With PBE+rVV10L, we obtain for titanium molybdenum aluminum carbide (TiMoAlC) (#164) (ε_biax = +3% in the (0001) plane) an electronic DOS in a window of about ±0.2 eV centered on the Fermi energy of 0.294 states/eV per atom.
Calculations on GaIn3S2Se2 (#156) with PBE+D3(BJ) yield a lattice constant a of 3.886 Å, a lattice parameter c of 16.29 Å, a mass density of 4.958 g/cm^3, a mean distance to the closest neighbouring atom of 2.553 Å, a minimum first-shell distance around Se of 2.514 Å and a longest Se–X distance (X = first-shell neighbor) of 2.630 Å.